Simulation summary

* monoclinic La5Ir2 [C2/c, monoclinic], (001) slab, thickness t = 10.9 Å: r2SCAN work function Φ 2.9 eV
* tetragonal GaAl5As6 [P-4m2, tetragonal], As(Al) (q = 0) center (site 1 of 3), 48 atoms per supercell: mTASK strong-absorption onset (α = 10 μm⁻¹) 3.455 eV, reflectance at 589 nm 22.26 %, index of refraction n for 589 nm light 2.780, k at 589 nm 0.124, index of refraction n for 193 nm light 2.186, k at 193 nm 2.923
* tetragonal CoIrSi4 [P4/mmm, tetragonal]: r2SCAN a-axis lattice constant 3.803 angstrom, unit-cell parameter c 5.721 angstrom
* YRh2Ga2, (100) surface slab, ~8 Å thick, indexed on the ordered crystal's axes, outermost Ga replaced by Zn: r2SCAN DOS within ~0.2 eV of EF 0.454 states/eV per atom
* trigonal Ti3IrCo2 [P-3m1, trigonal], Ni(Co) center (site 2 of 3), 1 in every 12 substituted: PBEsol a-axis lattice constant 4.238 angstrom, unit-cell parameter c 10.41 angstrom, average distance from the dopant site to its 14 nearest neighbors 2.806 angstrom, relative change in volume per atom 0.112 %
* triclinic BaCrP2O7 [P-1, triclinic], V(O) (q = 0) center (site 6 of 7), 44 atoms per supercell: HSE12s calculated widest band gap in the vicinity of the Fermi level 4.813 eV, calculated HOMO-LUMO energy gap ΔEHL 4.813 eV, net magnetic moment of the simulation cell (spin only) 16 Bohr magnetons, maximum spin magnetic moment on a single atom 3.394 Bohr magnetons
* triclinic Cr3Se4 [P-1, triclinic], vanadium replacing Cr (site 1 of 2), 1 in every 12 substituted: r2SCAN+rVV10 (remark: doubtful: it includes the strain energy of another functional's geometry) substitution energy -0.8 eV
* tetragonal MgAuZn2 [I4/mmm, tetragonal], (100) slab, thickness t = 4.0 Å: r2SCAN (remark: doubtful) work function Φ 3.7 eV
* hexagonal Co3Ag [P-6m2, hexagonal], (11-20) slab, thickness t = 6.4 Å: r2SCAN work function Φ 4.3 eV
* tetragonal BaPt2P [I4_1/amd, tetragonal], C(P) center, 1 in every 8 substituted: PBEsol DOS within ~0.4 eV of EF 0.359 states/eV per atom
* monoclinic W2Mo2Co [Cm, monoclinic], (010) slab, thickness t = 4.7 Å: HISS work function Φ 3.7 eV
* hexagonal Mg2Cu3P [P6_3/mmc, hexagonal], Au(Mg) center, 1 in every 12 substituted: r2SCAN DOS within ~0.4 eV of EF 0.200 states/eV per atom
* C15 TiCo2 [Fd-3m, cubic], Cr(Co) center, 6.25% Cr doping: r2SCAN a-axis lattice constant 6.595 angstrom, average distance from the dopant site to its 6 nearest neighbors 2.291 angstrom, relative change in volume per atom 0.737 %
* rhombohedral CsLaTe2 [R3m, rhombohedral], (11-20) slab, thickness t = 9.3 Å: PBEsol conduction band minimum below the vacuum level 2.6 eV
* tetragonal MgPt5Ga [P4/mmm, tetragonal], As(Ga) center, 1 in every 4 substituted: r2SCAN substitution energy -0.1 eV
* tetragonal Sc2MoGa5 [I4mm, tetragonal], (100) slab, thickness t = 15.3 Å: PBEsol DOS within ~0.2 eV of EF 0.530 states/eV per atom
* hexagonal Mg2LaZn3 [P6/mmm, hexagonal], Hg(Zn) center, 1 in every 18 substituted: LDA (remark: doubtful: it includes the strain energy of another functional's geometry) substitution energy -0.5 eV
* tetragonal Co3Zn [P4/mmm, tetragonal], V(Co) (q = 0) center (next to 12 Co), 32 atoms per supercell: r2SCAN DOS within ~0.4 eV of EF 0.672 states/eV per atom, spin polarization near the Fermi level -61.38 %, net magnetic moment of the simulation cell (spin only) 40.46 Bohr magnetons, maximum spin magnetic moment on a single atom 1.961 Bohr magnetons
* cubic NiAg7 [Fm-3m, cubic], Cd(Ag) center (next to 12 Ag), 1 in every 28 substituted: HSE06 (remark: doubtful: it includes the strain energy of another functional's geometry) substitution energy -0.3 eV
* monoclinic TiMoGe4 [C2/m, monoclinic], vanadium replacing Ti, 1 in every 6 substituted: r2SCAN+D3(BJ) DOS within ~0.4 eV of EF 0.350 states/eV per atom
* trigonal Ti2Mo2CN3 [P3m1, trigonal]: v2-sregTM DOS within ~0.4 eV of EF 0.416 states/eV per atom, spin polarization near the Fermi level 1.35 %, maximum spin magnetic moment on a single atom 0.241 Bohr magnetons
* Hf2Ge [I4/mcm], W substituting for Ge, 1 in 8: rev-vdW-DF2 DOS within ~0.4 eV of EF 0.679 states/eV per atom
* orthorhombic PdAl3 [Pnma, orthorhombic], V(Pd) (q = 0) center, 32 atoms per supercell: r2SCAN+SOC DOS within ~0.4 eV of EF 0.285 states/eV per atom
* cubic Cr [Im-3m, cubic], Pb(Cr) center, 1 in every 32 substituted: r2SCAN (remark: doubtful: two programs disagree under PBEsol) substitution energy 3.3 eV
* Nb2TiVO8 [Imm2]: PBEsol average volume per atom 11 A^3/atom
* TaRh5Ga4 [P4/mmm], (110) surface, 4.1 Å film: r2SCAN DOS within ~0.2 eV of EF 0.454 states/eV per atom
* cubic VPdNi4 [F-43m, cubic], Co(Pd) center, 1 in every 4 substituted: PET-OMat-S (machine-learned potential) substitution energy 0.8 eV
* orthorhombic CaLaFe2O6 [Pmn2_1, orthorhombic], Y(La) center, 1 in every 4 substituted: PBEsol DOS within ~0.4 eV of EF 0.453 states/eV per atom, spin polarization near the Fermi level -56.99 %, net magnetic moment of the simulation cell (spin only) 26.09 Bohr magnetons, maximum spin magnetic moment on a single atom 2.692 Bohr magnetons
* orthorhombic InMnTiS3 [Cmcm, orthorhombic], Mn(Ti) (q = 0) center, 36 atoms per supercell: r2SCAN (remark: not the ground state; doubtful) average displacement of first-nearest-neighbor atoms away from the defect site 0.066 angstrom, displacement d_max of the most displaced host atom 0.199 angstrom
* FePtPdNi [R3m], (11-20) surface, 8.0 Å film: HSE06 (remark: doubtful: it includes the strain energy of another functional's geometry) specific surface energy 1.6 J/m2
* monoclinic Cd2HgTe3 [Cc, monoclinic], (010) slab, thickness t = 20.7 Å: r2SCAN+D3(BJ) conduction band minimum below the vacuum level 4.3 eV
* Zr3Ir4 [R-3]: r2SCAN DOS within ~0.4 eV of EF 0.566 states/eV per atom